Calculated properties

r2SCAN with a full core hole run on indium gallium oxide (amorphous, 2 In per 1 Ga), O atom (neighbours Ga at 1.92 Å (which has 3 O), In at 2.19 Å (6 O), In at 2.21 Å (5 O), In at 2.42 Å (6 O); 2.7 Å from the defect) at an O vacancy (charge 0; the missing O was bonded to 2 In and 2 Ga; nearest metals Ga at 1.6 Å, Ga at 1.7 Å, In at 2.6 Å, In at 2.8 Å and Ga at 3.4 Å), 1 eV line broadening, absolute energy scale set by the measured peak of ZnO (remark: not checked against measurements; a learned potential made the glass; includes a lasting rearrangement of the glass) finished: peak cross-section of the O K-edge absorption (1st of 4 peaks) = 1.09 Mb, peak cross-section of the O K-edge absorption (2nd of 4 peaks) = 0.59 Mb, peak cross-section of the O K-edge absorption (3rd of 4 peaks) = 0.54 Mb, peak cross-section of the O K-edge absorption (4th of 4 peaks) = 0.38 Mb